Simulation summary

formula	case	theory	remark	shortest bond length N-Ti [Å]	longest bond length N-Ti [Å]	bond length N-Si (to the adsorbate) [Å]
bare TiN(100)	surface N atom (bonded to 5 Ti, and to Si of the adsorbate; 0.3 Å above the adsorbate-free surface's top heavy atom) beside intact adsorbed SiCl4, coverage 0.86 per nm²	r2SCAN+rVV10	at best metastable, as a reacted form is lower	2.27	2.43	1.71